The Hf-vacancy pair (Hf_{Al}–V_{Al}) in theta-Al₂O₃ (charge -1, spin 1/2, on the Al site with 4 O at a mean 1.77 Å and the Al site with 6 O at a mean 1.93 Å, about Cs symmetry, nucleus: Al with 4 O at 1.75 to 1.79 Å, 4.33 Å from the atom with the most spin, mean of 2 alike) was studied in r²SCAN on HSE06 geometries, where its e²qQ/h of ²⁷Al equals 5.28 MHz and its spin-up minus spin-down electron count in the atom's Voronoi cell equals 0.001 electrons.
The Zr-vacancy pair (Zr_{Al}–V_{Al}) in 2H-AlN (charge -1, spin 1/2, about C1 symmetry, nucleus: Al with 4 N at 1.86 to 1.89 Å, 1.89 Å from the atom with the most spin) was studied in DD-PBE0 on HSE06 geometries (remark: the sign means little, as η is near 1), where its e²qQ/h of ²⁷Al equals -4.38 MHz.